M05-2X predicts that BaMnZnF6 (space group P312) has a magnetic moment per atom of 0.56 μ_B/atom. SevenNet-0 (machine-learned potential) predicts that Zr2VWCo2Si4 (space group C222) has a formation energy per atom of -0.63 eV/atom. r2SCAN meta-GGA predicts that cubic Sc3FeO (space group Pm-3m) ((111) plane strained biaxially by -0.5%) has a minimum optical phonon frequency ω_min at the Γ point (imaginary modes negative) of 123.8 1/cm. AM05 gives rhombohedral Al4Sb3As (space group R-3m) (under 6 GPa pressure) a cell volume per atom of 20.2 Å³/atom. DFT-LDA predicts that orthorhombic PbSi4C2Ge3 (space group Imm2) has an electronic density of states near the Fermi level (within about 0.2 eV) of 0.147 states/eV per atom. r²SCAN+D4 gives Mg5S2Te3 (space group I-4m2) a calculated energy gap of 2.97 eV. DFT-LDA predicts that tetragonal CoPtCu (space group P4/nmm) has a formation energy per atom of -0.05 eV/atom. PET-MAD-S 1.6 (machine-learned potential) predicts that LiVOsPb (space group F-43m) has a formation energy per atom of 0.21 eV/atom.